Simulation summary

crystal, space group, functional, result
Au2GeO3, P212121, "r²SCAN, averaged at 300 K, over all directions", direction-averaged hole mass 2.01 m₀
ScHo3O6, "R-3, rhombohedral", "a calculation of effective masses (r²SCAN on HSE06's structure, without spin-orbit coupling)", direction-averaged hole mass 5.65 m₀; mh* along the lightest direction 4.50 m₀; largest principal effective mass of holes 11.6 m₀; hole DOS mass 11.22 m₀; energy separation between the highest and second-highest valence bands at the VBM k-point 0.00 eV; minimum VB1–VB2 splitting over states near the VBM 0.00 eV
Sr2GeS4, P21/m, "r²SCAN, averaged at 300 K, over all directions", direction-averaged hole mass 0.94 m₀
Bi2Ge2O7, "C2/m, monoclinic", "r²SCAN, averaged at 300 K, over all directions", direction-averaged hole mass 1.33 m₀